| formula | space group | case | functional | remark | result |
|---|---|---|---|---|---|
| nickel iridium arsenide NiIrAs6 | C2/m | - | r²SCAN | - | field gradient Vzz (Ir) -3.19 ×10²¹ V/m²; field gradient's asymmetry (Ir) 0.71 |
| vertical BiITe/PtSe2 heterostructure of monolayers | - | - | r2SCAN+rVV10 with HSE06 band edges | this method failed a lab check: barrier for holes | hole barrier from the lower sheet into the upper -0.062 eV |
| Y2NiAu | Amm2 | - | r²SCAN | - | field gradient Vzz (Au) -23.6 ×10²¹ V/m²; field gradient's asymmetry (Au) 0.61 |
| intermetallic Ba8NiAu2 | C2/m | - | r²SCAN | - | mean Bader charge (Ba) 0.70 e; mean Bader charge (Ni) -1.84 e; mean Bader charge (Au) -1.87 e |
| lead tin selenide Pb3SnSe4 | P4/mmm | - | r2SCAN+rVV10 | - | field gradient Vzz (Sn) -0.31 ×10²¹ V/m²; field gradient's asymmetry (Sn) 0.00 |
| BaSr3Ni | Pmn21 | - | r2SCAN+rVV10 | - | field gradient Vzz (Ba) -2.79 ×10²¹ V/m²; field gradient's asymmetry (Ba) 0.25; quadrupole coupling size (Ba) 15.9 MHz; highest NQR line (Ba) 8.03 MHz; field gradient Vzz (Ni) 2.45 ×10²¹ V/m²; field gradient's asymmetry (Ni) 0.09 |
| intermetallic Nb3RuIr2 | Cmmm | - | r²SCAN | - | quadrupole coupling size (Ir) 182 MHz; highest NQR line (Ir) 91.2 MHz |
| intermetallic ScTiCo2 | P4/mmm | - | r2SCAN + spin-orbit coupling | - | magnetic anisotropy constant 0.0030 MJ/m³; magnetic anisotropy energy 0.0005 meV per magnetic atom |
| CaCN2 | R-3m | manganese substitutional on calcium (Mn_Ca), in the growth that favours it most | r2SCAN with HSE06 band edges | - | formation energy with Fermi level at valence band top (charge +2) -0.30 eV; formation energy with Fermi level at valence band top (charge +1) 0.18 eV; formation energy with Fermi level at valence band top (charge 0) 1.31 eV |
| lanthanum iridium selenide La6IrSe5 | C2/m | - | r2SCAN+rVV10 | - | universal anisotropy index 0.59 |
| orthorhombic CrB | - | - | r2SCAN + spin-orbit coupling | - | magnetic anisotropy constant 0.046 MJ/m³; magnetic anisotropy energy 0.0048 meV per magnetic atom |
| magnesium zinc telluride Mg2ZnTe3 | Cc | - | r2SCAN+rVV10 | - | rms displacement along one axis at 298 K (Mg) 0.136 Å; rms displacement along one axis at 298 K (Zn) 0.134 Å; rms displacement along one axis at 298 K (Te) 0.121 Å |
| iridium platinum boride IrPtB | Fdd2 | 193Ir Mössbauer effect | r²SCAN | - | quadrupole splitting (Ir) -2.02 mm/s; field gradient Vzz (Ir) -11.9 ×10²¹ V/m²; field gradient's asymmetry (Ir) 0.81 |
| Sr4Ti3IrO12 | P4/m | 193Ir Mössbauer spectrum | r²SCAN | - | quadrupole splitting (Ir) -4.68 mm/s; field gradient Vzz (Ir) -30.4 ×10²¹ V/m²; field gradient's asymmetry (Ir) 0.00 |
| calcium osmium silicide CaOsSi | P4/nmm | 189Os Mössbauer effect | r²SCAN | - | isomer shift against a source of ¹⁸⁹Ir (Os) 0.18 mm/s; quadrupole coupling (Os) 23.30 mm/s; field gradient Vzz (Os) 32.7 ×10²¹ V/m²; field gradient's asymmetry (Os) 0.00 |
| Sc3ZrCo4 | P4/mmm | - | r2SCAN + spin-orbit coupling | - | orbital moments (spins along c, Zr) -0.012 μB; orbital moments (spins along a, Zr) -0.011 μB |
| RbNa2TmF6 | R3 | Ho on Na's site, site 3a at 0 0 0.22 | r2SCAN with HSE06 band edges | - | zero phonon line (hole capture at charge +1) 6.94 eV; relaxation energy (hole capture at charge +1) 1.77 eV; mean phonon energy (hole capture at charge +1) 33 meV; lower bound on the Huang Rhys factor (hole capture at charge +1) 53.1; classical barrier to nonradiative capture (hole capture at charge +1) 3.79 eV; emission peak if radiative (hole capture at charge +1) 5.17 eV |
| iridium germanide IrGe2 | I4/mcm | 193Ir Mössbauer effect | r²SCAN | - | quadrupole splitting (Ir) -0.55 mm/s; field gradient Vzz (Ir) -3.57 ×10²¹ V/m²; field gradient's asymmetry (Ir) 0.00 |
| PaU2S6 | Immm | - | r²SCAN | - | mean Bader charge (Pa) 2.36 e; mean Bader charge (U) 2.10 e; mean Bader charge (S) -1.09 e |
| barium gallium tin arsenide Ba2GaSnAs | P2_1/m | n-type carriers | r2SCAN + spin-orbit coupling | The undoped crystal's own electrons and holes change the coefficient by 10 μV/K or more up to 10¹⁹ per cm³ at 300 K, up to 10²⁰ at 600 K and up to 10²⁰ at 900 K, and the second set's often at heavier doping and lower temperature too. Those values, of which some even have their sign reversed, hang on the gap, and on giving electrons and holes the same relaxation time. r2SCAN usually makes a gap too narrow. HSE06 gives these bands a gap of 0.22 eV | Seebeck coefficient at 300 K (doping 1e+18 per cm³) 16 μV/K |
| indium niobium oxide InNbO4 | C2/m | nickel substitutional on niobium (Ni_Nb), in the growth that favours it most | r2SCAN with HSE06 band edges | further charges may be stable | formation energy with Fermi level at valence band top (charge +3) 1.23 eV; formation energy with Fermi level at valence band top (charge +2) 1.59 eV; formation energy with Fermi level at valence band top (charge +1) 2.73 eV; formation energy with Fermi level at valence band top (charge 0) 4.63 eV; formation energy with Fermi level at valence band top (charge -1) 6.44 eV; formation energy with Fermi level at valence band top (charge -2) 8.57 eV |
| copper magnesium tin sulfide Cu2MgSnS4 | I-42m | - | r²SCAN | - | hole polaron mass 0.98 m_e |
| intermetallic V2W | P-3m1 | - | r²SCAN | - | Curie temperature 23 K; mean field temperature 25 K; Curie Weiss temperature 25 K; spin wave stiffness 354 meV Å²; exchange stiffness 1.6 pJ/m |
| Ag5PS4Cl2 | Amm2 | - | r²SCAN | - | rms displacement at 298 K (S, a) 0.130 Å; rms displacement at 298 K (S, b) 0.134 Å; rms displacement at 298 K (S, c) 0.136 Å; rms displacement at 298 K (Cl, a) 0.155 Å; rms displacement at 298 K (Cl, b) 0.216 Å; rms displacement at 298 K (Cl, c) 0.164 Å |